{"formula": "calcium pyroantimonate", "sg": "#12", "xc": "HISS", "calculated VBM–CBM gap [eV]": 5.33, "experiment": "Ca2Sb2O7 (weberite, Imma): band gap 3.9 eV"}
{"formula": "ordered K0.4Li0.6I", "sg": "#12", "case": "+3.6% [001]/[010] shear strain", "xc": "DFT-PBEsol", "calculated VBM–CBM gap [eV]": 3.86}
{"formula": "PbRuTeO6", "sg": "#149", "case": "-2% (0001) biaxial strain", "xc": "HISS", "calculated VBM–CBM gap [eV]": 2.83}
{"formula": "β-magnesium silicide", "case": "+3% (110) biaxial strain", "xc": "r²SCAN0", "calculated VBM–CBM gap [eV]": 1.15, "experiment": "unstrained Mg2Si (cubic, Fm-3m): band gap 0.77 eV"}